First-principles data

With HSE06-D3(BJ)//r2SCAN+rVV10, we obtain for the etch step (*CH2)2(*O)SiF + CH3F(g) → (*CH2)2SiF2 + *OCH3 (CH3F breaking the Si-O back bond; CH2 in place of two of the site's O neighbours) on hydroxylated (101) face of α-cristobalite (SiO₂) bearing 4.9 Q³ silanols per nm² (1.63 nm² cell) a computed gap of the thin slab with its surface states (before the step) of 7.11 eV, a highest occupied level of the slab (before the step, relative to vacuum) of -8.38 eV, a lowest unoccupied level of the slab (before the step, relative to vacuum) of -1.28 eV, a computed gap of the thin slab with its surface states (after the step, with any gaseous product gone) of 7.05 eV, a highest occupied level of the slab (after the step, with any gaseous product gone, relative to vacuum) of -8.34 eV and a lowest unoccupied level of the slab (after the step, with any gaseous product gone, relative to vacuum) of -1.29 eV.